DFT results

crystal	symmetry	system	functional	remark	energy relative to the unstrained cell [meV/atom]
monoclinic ZrPtS4	P2/m, no. 10	+3% uniaxial deformation along [010]	r2SCAN+SOC	doubtful: it includes the strain energy of another functional's geometry	6.063